Within HSE06, the point defect N_O in wurtzite ZnO in P6_3mc (charge 0, spin 1/2, about Cs symmetry, nucleus: Zn with 1 N at 1.96 Å and 3 O at 1.97 to 1.99 Å, 1.96 Å from the atom with the most spin) (remark: its structure isn't quite that of the measured centre) is found to have a CQ(⁶⁷Zn) of -8.39 MHz, a quadrupole asymmetry parameter of 0.06, a spin density integrated over the atom's Voronoi cell of 0.022 electrons, a local s-channel spin population (PAW-sphere projection) of -0.003 electrons, a l = 1 component of the spin population in the atom's PAW sphere of 0.003 electrons and a d-orbital spin population in the atom's PAW sphere of 0.023 electrons.